Calculated properties

Compound  Case  Functional  Remark  Core-level N 1s binding energy (from the vacuum level of the adsorbate-free surface, calibrated to one measured line) [eV]  Core-level N 1s binding-energy shift (relative to the substrate's own line) [eV]
amorphous Si₃N₄ bearing 4.3 NH₂ groups and 4.3 NH groups per square nanometer  N atom (bonded to 2 H and N; donating an H bond to N) of intact adsorbed N2H4, at a coverage of 0.86/nm²  HSE06 ΔSCF on r2SCAN+rVV10 geometries  its lab check passed, but had no case like this; one small patch, and a learned potential made the glass; the surface is metastable, as it has a lower form  404.56  3.48